Computed values

According to a mean-field microkinetic model on RPBE//rev-vdW-DF2 (worse than guessing on published processes), thermal ALD of NiSi on Ni/Si-terminated NiSi(111) from Ni(CH2CHCH2)Cp, then SiH2I2 (doses: 10 Pa for 2 s then 100 Pa for 10 s, with 5 s purges) (remark: this model missed its lab check; the model has no sink for the precursor's carbon, so any that stays limits growth; no growth of NiSi, with solid C favoured; that may be false, as this functional puts deposition too far uphill) has a net growth per cycle (GPC) of Ni at 200 °C of 0.00 atoms/nm² and a net growth per cycle (GPC) of Si at 200 °C of 0.00 atoms/nm².

According to a mean-field microkinetic model on r²SCAN+rVV10//rev-vdW-DF2 (worse than guessing on published processes), thermal ALD of NiSi2 on Si-terminated NiSi2(111) from Ni(CH2CHCH2)Cp, then SiH3N(CH3)2 (doses: 10 Pa for 2 s then 100 Pa for 10 s, with 5 s purges) (remark: this model missed its lab check; growth from the precursor alone may be false; the model has no sink for the precursor's carbon, so any that stays limits growth; self-limited growth, with solid SiC favoured) has a net growth per cycle (GPC) of Ni at 200 °C of 9.5 atoms/nm² and a net growth per cycle (GPC) of Si at 200 °C of 19 atoms/nm².

At the a mean-field microkinetic model on RPBE//rev-vdW-DF2 (worse than guessing on published processes) level, the Ni$_{2}$Si thermal ALD recipe (first pulse: Ni(CO)$_{4}$, second pulse: Si$_{2}$H$_{6}$, substrate: Ni-terminated δ-Ni$_{2}$Si(100), axis convention: b < a < c) (doses: 10 Pa for 2 s then 100 Pa for 10 s, with 5 s purges) (remark: this model missed its lab check; growth from the precursor alone may be false; the model has no sink for the precursor's carbon, so any that stays limits growth; saturation is unsure, as dense layers rebuild the surface; unlimited, CVD-like growth from an endless supply of gas, off the film's composition, with solid C favoured) shows a net growth per cycle (GPC) of Ni at 200 °C of 2000 atoms/nm², a net growth per cycle (GPC) of Si at 200 °C of 3900 atoms/nm², a net growth per cycle (GPC) of Ni at 300 °C of 31000 atoms/nm², a net growth per cycle (GPC) of Si at 300 °C of 62000 atoms/nm², a net growth per cycle (GPC) of Ni at 400 °C of 140000 atoms/nm² and a net growth per cycle (GPC) of Si at 400 °C of 290000 atoms/nm².